When substitutional Co on the Si site at the interstitial-type Frank partial dislocation in Si [#227] (Burgers vector 1/3⟨111⟩, line along ⟨110⟩, fault plane (111), core structure: 5/7 ring, with every atom fourfold, one defect per 15.4 Å of line) is calculated with HSE06 on r2SCAN geometries (remark: the same calculation in r2SCAN missed its lab check), the segregation energy from the bulk (charge state -1) to the dislocation core (charge state 0), Fermi level at mid-gap, sign chosen so that positive means attraction is 1.55 eV, the binding energy to the dislocation in charge state +1 (positive = attractive) is 1.68 eV, the binding energy to the dislocation in charge state 0 (positive = attractive) is 1.59 eV and the binding energy to the dislocation in charge state -1 (positive = attractive) is 1.22 eV.